monoclinic (P21/c) Hf0.5Zr0.5O2 with Si on 6.25% of the cation sites, clamped to the polar phase's (001) plane at +2% biaxial strain, in its own lowest orientation, one quasi-random Hf15Zr15Si2O64 cell by DFT-PBEsol (remark: not checked against measurements) -> average clamped static dielectric constant 18.9, static out-of-plane κ at fixed strain, long and twofold axes in the film plane 21.0, ε∞ (mean) 5.01, lowest eigenvalue of the clamped static dielectric tensor 16.4, median principal value of the static relative permittivity tensor, constant strain 19.1, largest principal low-frequency dielectric constant, clamped (fixed strain) 21.1
aqueous cleavage of the Zn-O bond of Zn(OH)(H2O)2-OZn(OH)(H2O)2 (a cluster model of an oxide of In, Ga, Zn or Sn, such as IGZO or ITO) by water, hydrolysis in pure water, 3 additional explicit water molecules by ωB97M-V/SMD//B3LYP-D4 (remark: this method missed its lab check; the metal has fewer neighbors than in many solids, so may react far more easily than its film; the metal may hold too few waters; ωB97M-V's barriers on metals are below measured ones; forms with a further bridge, which can be much lower, were left out) -> ΔG‡(25 °C, largest rise from reactants or any earlier minimum) 33.5 kJ mol⁻¹, log₁₀(k_TST/s⁻¹) per bond (pure H₂O, 25 °C) 6.9
CO2 adsorbed on Mo/Si-terminated tetragonal MoSi2(110) by RPBE//rev-vdW-DF2 (remark: the same calculation in rev-vdW-DF2 missed its lab check) -> ΔE_ads (negative for stable adsorption) -0.01 eV, E_form (ref. H₂O(g), CH₄(g), H₂(g)) 2.01 eV
gas-phase reaction SiH3(CH2tBu) → SiH3 + CH2tBu by a collision-limit estimate on ωB97M-V//PBE0-D3(BJ) (remark: not checked against measurements) -> upper bound on log10(k∞/s⁻¹) at 200 °C -20.5, upper bound on log10(k∞/s⁻¹) at 300 °C -13.5, upper bound on log10(k∞/s⁻¹) at 400 °C -8.6
reaction of HBr with Zr(OH)₃–OZr(OH)₃ (model compound for ZrO₂) that cleaves the Zr–O linkage in aqueous solution, with 3 extra waters treated explicitly, 1 mol L⁻¹ preassembled etchant, metal first coordinates the incoming group by B3LYP-D4/C-PCM (remark: this method missed its lab check; the metal has fewer neighbors than in many solids, so may react far more easily than its film; the metal may hold too few waters; ωB97M-V's barriers on metals are below measured ones; forms with a further bridge, which can be much lower, were left out) -> Gibbs free energy increase at 25 °C between the two points that define the ωB97M-V barrier 49.4 kJ mol⁻¹
SiHI3 adsorbed on Si-terminated ZrSi2(021) (axes c < a < b) by optB88-vdW//rev-vdW-DF2 (remark: the same calculation in rev-vdW-DF2 missed its lab check; some starts fell apart, so it may be short-lived) -> ΔE_ads (negative for stable adsorption) -0.85 eV, E_form (ref. HI(g), SiH₄(g), H₂(g)) -2.91 eV
Rh single atom on freestanding 1H-MoS₂ (monolayer) with a 21.8° tilt grain boundary of 5-7 dislocation cores and Mo-Mo bonds by RPBE on r2SCAN+rVV10 geometries (remark: not checked against measurements; leaving the opening costs more) -> penetration barrier through the sheet from the landing site 1.60 eV
amorphous In-Ga-Zn oxide (In:Ga:Zn = 4:2:3), O atom (bonded to 1 In, 1 Ga and 1 Zn; 3.49 Å from the defect) at interstitial H (charge -1; as H on metal; nearest metals In at 1.8 Å, Zn at 1.8 Å, Ga at 2.8 Å, In at 2.9 Å and Zn at 3.0 Å) by LAK on r2SCAN geometries (remark: such values missed their lab check; a learned potential made the glass; usually not the lowest form at this charge) -> C_Q(¹⁷O) 5.08 MHz